DFT (PBEsol) predicts that a neutral Zn self-interstitial (Znᵢ) in Ba₃Mg₂Zn intermetallic [P4/mmm] (24-atom host supercell) has a density of states within about 0.4 eV of the Fermi energy of 0.869 states/eV per atom.